orthorhombic TiVO4 (#65) | AM05 | D(E) averaged from about 0.4 eV below to about 0.4 eV above EF 0.440 states/eV per atom | spin polarisation in the vicinity of the Fermi level 88.40 % | largest local magnetic moment (spin contribution) 0.928 μB
orthorhombic ScTaPt2Ga2 (#26), neutral gallium-on-scandium antisite, 24-atom cell | PBEsol | D(E) averaged from about 0.4 eV below to about 0.4 eV above EF 0.592 states/eV per atom